First-principles data

HCHO(ads) → HCO(ads) + H(ads) on Me-amd-precovered (2.5 nm⁻²) Ir(111) (1.61 nm² cell, Me-amd: N,N'-dimethylacetamidinate) was studied in rev-vdW-DF2, where its C-H distance in the transition state (breaking bond) equals 1.18 Å, its magnitude of the transition state's imaginary frequency (rigid slab) equals 154 cm-1, its net Bader charge on the adsorbate in the transition state equals -0.54 e and its zero-point correction to the forward barrier equals -0.07 eV.